First-principles data

Task: estimate the DFT (PBEsol) result for SrTaN2 (R-3m).
Answer: net magnetic moment μ 0.00 μB/atom